Q: What does HSE06 hybrid DFT give for the (11-20) face of trigonal GaIn2SbAs2 [P3m1] (film 8.8 angstroms in thickness)?
A: The ionization energy is 5.2 eV.

Task: estimate the DFT (PBE) result for the (10-10) face of trigonal NbTa2C3 [P-3m1] (film 10.9 angstroms in thickness).
Answer: density of states N(E) averaged over approximately EF ± 0.2 eV 0.401 states/eV per atom

Q: What does PET-OMAD-S+D3(BJ) (machine-learned potential) give for an ultrathin sheet of rhombohedral GaInSe2 [R3m] (4-layer slab)?
A: The cleavage energy Ecl is 0.5 J/m2.

Task: estimate the DFT (PBEsol) result for the (010) surface of WGeSi [Cm] (9.2 Å film).
Answer: density of states N(E) averaged over approximately EF ± 0.2 eV 0.592 states/eV per atom

Q: What does DFT (PBEsol) give for Ir3Rh [I4/mmm]?
A: The calculated energy gap is 0.0 eV.

Q: What does r2SCAN meta-GGA give for a V_Si⁰ center (site 1 of 2) in tetragonal ThHfSi2O8 [I-4m2] (cell size N_atoms = 36)?
A: The mean outward displacement of first-shell atoms from the defect site is -0.236 angstrom and the largest displacement of a host atom is 0.566 angstrom.

Q: What does MS2 give for the (100) face of γ-TaNO (film 18.6 angstroms in thickness)?
A: The electron affinity χ is 4.6 eV.

Task: estimate the r2SCAN meta-GGA result for Co2PtNiSi4 [Pm].
Answer: density of states N(E) averaged over approximately EF ± 0.4 eV 0.249 states/eV per atom

Task: estimate the DFT (PBE) result for the (100) surface of FeCl2 [P42/mnm] (14.9 Å film) (remark: not the ground state).
Answer: surface energy 0.0 J/m2

Task: estimate the PBEsol+D3 result for an ultrathin sheet of trigonal In2SeS [P-3m1] (3-layer slab) (remark: doubtful).
Answer: electron affinity χ 4.7 eV

Q: What does rev-vdW-DF2 give for an ultrathin sheet of gamma-gallium selenide (2-layer slab)?
A: The ionization energy is 5.7 eV.
In the lab, GaSe (phase not stated) shows an ionisation energy of 5.4 eV.

Task: estimate the WC result for a N_O center (site 1 of 9) in monoclinic Ti3SrBa2O9 [Pm] (doped with 11.1% nitrogen).
Answer: total magnetic moment per cell 1 μ_B and highest spin magnetic moment among all atomic sites 0.285 μ_B

Task: estimate the DFT (PBEsol) result for a neutral N vacancy in w-BN [P63mc] (under +1.5% of biaxial strain in the (0001) plane, 36-atom cell, B-rich).
Answer: ΔEf 5.5 eV

Task: estimate the LAK result for a neutral Pb interstitial in Na2MgPb [P63/mmc] (32-atom cell, from the pure elements) (remark: doubtful: it includes the strain energy of another functional's geometry).
Answer: ΔEf 0.7 eV

Q: What does MACE-MPA-0 (machine-learned potential) give for a Si_Hf⁰ center (site 1 of 2) in orthorhombic SnHf2SiO8 [Cmm2] (relative to the pure elements, supercell of 24 atoms)?
A: The ΔEf is 4.2 eV.

Q: What does DFT (PBE) give for the (001) face of orthorhombic CeSi (cerium monosilicide) [Pnma] (film 5.9 angstroms in thickness)?
A: The mean nearest-neighbour distance is 2.690 angstrom, the film thickness (nucleus to nucleus) is 4.201 angstrom and the shortest interatomic distance is 2.444 angstrom.

Task: estimate the MS2 result for the (100) face of tetragonal InBi (indium bismuthide) [P4/nmm] (film 14.9 angstroms in thickness).
Answer: density of states N(E) averaged over approximately EF ± 0.2 eV 0.424 states/eV per atom

Q: What does HSE06@PBE give for monoclinic In2GeSiO7 [Cm]?
A: The calculated energy gap is 3.9 eV.

Task: estimate the PBE+D3(BJ) result for a (010) thin film of Al2InP3 (film thickness ~12 Å, {110}-oriented with respect to the parent cubic axes, As in place of the outermost P).
Answer: calculated Eg (direct) 1.734 eV

Task: estimate the DFT (PBEsol) result for bct Sn [I4/mmm] (remark: doubtful: the k-mesh, or the interpolation on it, may be too coarse).
Answer: density of states N(E) averaged over approximately EF ± 0.4 eV 0.660 states/eV per atom

Q: What does LAK give for tetragonal Sn2TiHfPb4O12 [I4mm] (remark: doubtful)?
A: The effective mass of electrons is 1.11 mₑ.

Q: What does r2SCAN meta-GGA give for an ultrathin sheet of FeScCl6?
A: The magnetic moment per atom is 0.6 μB/atom.

Task: estimate the HSE06 hybrid DFT result for the (100) face of tetragonal MgTe3 [P-421m] (film 15.5 angstroms in thickness) (remark: doubtful: the cells may differ in a second way, such as a distortion that only some of them made, so their differences needn't come from the stated change).
Answer: calculated energy gap 0.6 eV

Task: estimate the DFT (PBEsol) result for CaHg [Cmmm] (under +1% of biaxial strain in the (110) plane).
Answer: lattice parameter along the a axis 5.228 angstrom, b lattice parameter 5.312 angstrom and c-axis lattice parameter 3.756 angstrom